Calculated properties

Q: What does DFT-LDA give for GaB3N2As2 (Pmm2)?
A: The harmonic average of the effective mass of holes over crystal directions is 0.281 m₀.

Q: What does r2SCAN meta-GGA give for Pb2SeTe (#6) (remark: doubtful)?
A: The harmonic average of the effective mass of holes over crystal directions is 0.142 m₀.